interstitial O2 molecule in a-InGaO with In:Ga = 1:2 / DD-PBE0 (remark: a learned potential made the glass; not checked against measurements, and a related check on crystals missed) / standard deviation over sites beside voids of the effective correlation energy U: 0.35 eV
an interstitial O2 molecule in amorphous In-Ga-Zn oxide (In:Ga:Zn = 1:1:4) / DD-PBE0 (remark: a learned potential made the glass; not checked against measurements, and a related check on crystals missed) / standard deviation over sites beside voids of the effective correlation energy U: 0.34 eV
molecular O2 at an interstitial site in a-InGaZnO4 / HSE06 hybrid DFT (remark: a learned potential made the glass; not checked against measurements, and a related check on crystals missed) / standard deviation over sites beside voids of the effective correlation energy U: 0.48 eV
intact O2 molecule in the interstitial space of amorphous In–Ga–Zn oxide (In/Ga/Zn = 2/3/1) / HSE06 hybrid DFT (remark: a learned potential made the glass; not checked against measurements, and a related check on crystals missed) / standard deviation over sites beside voids of the effective correlation energy U: 0.38 eV